Simulation summary

Formula; Space group; System; Method; Remark; Result
yttrium aluminum garnet (Y3Al5O12); -; point defect Cl_O; r2SCAN with HSE06 band edges; "a further charge may be stable; this method missed its lab check"; "most positive stable charge state 1 e; lowest stable defect charge state 0.00 e"
monoclinic As2Se3; P21/c; point defect Ru_i; DD-RSH-CAM; "a lower state may be missing; this method missed its lab check"; "most positive stable charge state 2 e; lowest stable defect charge state -2 e"
rhombohedral BaTiO3; R3m; interstitial Al; r2SCAN with HSE06 band edges; "a lower state may be missing; a further charge may be stable"; "most positive stable charge state 3 e; lowest stable defect charge state 1 e"
tetragonal PbTiO3; -; point defect C_Pb; r2SCAN with HSE06 band edges; "a charge may not be stable; a further charge may be stable"; "most positive stable charge state 2 e; lowest stable defect charge state -2 e"
rutile (TiO2); -; point defect Mg_i; HSE06 hybrid DFT; "a lower state may be missing; a further charge may be stable; this method missed its lab check"; "most positive stable charge state 2 e; lowest stable defect charge state 0.00 e"
3C-SiC; F-43m; point defect Re_Si; HSE06 hybrid DFT; -; "most positive stable charge state 2 e; lowest stable defect charge state 0.00 e"
GeSi3; P-4m2; point defect B_Ge, an ordered alloy; r2SCAN with HSE06 band edges; this method missed its lab check; "most positive stable charge state 0.00 e; lowest stable defect charge state -1 e"
zincblende ZnSe; F-43m; point defect La_Zn; DD-RSH-CAM; this method missed its lab check; "most positive stable charge state 1 e; lowest stable defect charge state 0.00 e"
zincblende InP; F-43m; point defect Ta_i; HSE06 hybrid DFT; "a lower state may be missing; a charge may not be stable; this method missed its lab check"; most positive stable charge state 5 e
2H-MoS2; P63/mmc; point defect Au_Mo; DD-RSH-CAM; -; most positive stable charge state 0.00 e
cubic Y2O3; Ia-3; As on Y's site, on the 8a site with 6 O neighbours at a mean 2.28 Å; DD-RSH-CAM; -; "most positive stable charge state 2 e; lowest stable defect charge state -2 e"
wurtzite CdS; -; point defect Mo_Cd; r2SCAN+rVV10 with HSE06 band edges; a further charge may be stable; "most positive stable charge state 2 e; lowest stable defect charge state 0.00 e"
2H-WS2; P63/mmc; interstitial P; DD-RSH-CAM; "a lower state may be missing; this method missed its lab check"; "most positive stable charge state 0.00 e; lowest stable defect charge state -1 e"
zincblende GeSi; -; point defect Ni_Si; HSE06 hybrid DFT; "a further charge may be stable; this method missed its lab check"; most positive stable charge state 0.00 e
sellaite (MgF2); -; point defect Sc_Mg; r2SCAN with HSE06 band edges; this method missed its lab check; "most positive stable charge state 1 e; lowest stable defect charge state 0.00 e"
diamond cubic Si; -; point defect Gd_Si; HSE06 hybrid DFT; not checked against measurements; "most positive stable charge state 1 e; lowest stable defect charge state -1 e"
zincblende InAs; -; point defect Sn_In; r2SCAN+rVV10 with HSE06 band edges; this method missed its lab check; "most positive stable charge state 1 e; lowest stable defect charge state 0.00 e"
sapphire (Al2O3); -; point defect Sr_Al; DD-RSH-CAM; "a lower state may be missing; a further charge may be stable; this method missed its lab check"; "most positive stable charge state 1 e; lowest stable defect charge state -1 e"
anosovite-type Ta3N5; -; point defect As_i; HSE06 hybrid DFT; "a lower state may be missing; a further charge may be stable; this method missed its lab check"; "most positive stable charge state 3 e; lowest stable defect charge state -1 e"
Al7BN8; Cm; point defect Mg_B, an ordered alloy; HSE06 hybrid DFT; "a further charge may be stable; not checked against measurements"; "most positive stable charge state 0.00 e; lowest stable defect charge state -1 e"
cuprite (Cu2O); -; point defect Al_Cu; HSE06 hybrid DFT; "a further charge may be stable; a charge may not be stable"; most positive stable charge state 2 e
ZnInGaO4; R3m; point defect Cr_Ga; r2SCAN with HSE06 band edges; "a charge may not be stable; the carriers may be the host's own; this method missed its lab check"; most positive stable charge state 3 e
zinc-blende InSb; F-43m; interstitial Si; HSE06 hybrid DFT; "a lower state may be missing; this method missed its lab check"; "most positive stable charge state 2 e; lowest stable defect charge state 0.00 e"
sinoite (Si2ON2); -; point defect Bi_Si; HSE06 hybrid DFT; this method missed its lab check; "most positive stable charge state 1 e; lowest stable defect charge state -4 e"